Calculated properties

the transition state for diffusion of F into the Sc-terminated ScSi(010) surface, axes c < a < b, the most weakly bound atom of an adsorbed layer of 10.3 F atoms/nm² (6 per cell), with the others left on the surface, between its most stable site up to 2.15 Å deep and that 2.15 to 4.3 Å deep; rev-vdW-DF2 (remark: a whole plane shifted sideways, so it may depend on the slab's size; the saddle leads to a state with a displaced host atom; the saddle leads to a state with another adatom moved); signed vertical distance of F above the clean slab's top atoms: -1.98 Å; minimum F–Si interatomic distance: 1.91 Å; minimum F–Sc interatomic distance: 2.11 Å; d(F–F) to the nearest other atom of the adlayer: 4.15 Å; Bader effective charge of F: -0.94 e
subsurface interstitial F under the Al-terminated Al3Ti(110) surface, the most weakly bound atom of an adsorbed layer of 5.7 F atoms/nm² (4 per cell), with the others left on the surface, most stable site up to 2.15 Å deep; rev-vdW-DF2; signed vertical distance of F above the clean slab's top atoms: -1.75 Å; minimum F–Al interatomic distance: 1.89 Å; minimum F–Ti interatomic distance: 2.21 Å; d(F–F) to the nearest other atom of the adlayer: 4.61 Å; Bader effective charge of F: -0.96 e
saddle-point configuration for an inward F hop at the (Ni,Si)-terminated NiSi(111) surface, axes b < a < c, the most weakly bound atom of an adsorbed layer of 10.4 F atoms/nm² (8 per cell), with the others left on the surface, between its most stable site on the surface and that up to 2.15 Å deep; rev-vdW-DF2 (remark: the saddle leads to a state with another adatom moved); signed vertical distance of F above the clean slab's top atoms: -1.67 Å; minimum F–Si interatomic distance: 1.80 Å; minimum F–Ni interatomic distance: 2.01 Å; d(F–F) to the nearest other atom of the adlayer: 3.73 Å; Bader effective charge of F: -0.88 e
transition state for diffusion of F into the Ru/Si-terminated CsCl-type RuSi(110) surface, the most weakly bound atom of an adsorbed layer of 5.5 F atoms/nm² (4 per cell), with the others left on the surface, between its most stable site on the surface and that 2.15 to 4.3 Å deep; rev-vdW-DF2 (remark: the saddle leads to a state with a displaced host atom; the saddle leads to a state with another adatom moved); signed vertical distance of F above the clean slab's top atoms: -0.99 Å; minimum F–Si interatomic distance: 1.95 Å; minimum F–Ru interatomic distance: 2.23 Å; d(F–F) to the nearest other atom of the adlayer: 3.08 Å; Bader effective charge of F: -0.83 e
interstitial fluorine impurity just beneath the (100) face of molybdenum, most favorable subsurface site in the 2.15–4.3 Å depth range for the most weakly adsorbed atom at a coverage of 10.1 F atoms per nm² (8 per supercell), the rest left on the surface; rev-vdW-DF2; signed vertical distance of F above the clean slab's top atoms: -2.78 Å; minimum F–Mo interatomic distance: 2.05 Å; d(F–F) to the nearest other atom of the adlayer: 5.18 Å; Bader effective charge of F: -0.81 e
F absorbed interstitially just under the Si-terminated IrSi(011) surface, a, b, c labelled so that b < a < c, 1.3 F atoms per square nanometre, most stable site no deeper than 2.15 Å; rev-vdW-DF2 (remark: a host atom moved far off its site); signed vertical distance of F above the clean slab's top atoms: -2.08 Å; minimum F–Si interatomic distance: 1.76 Å; Bader effective charge of F: -0.83 e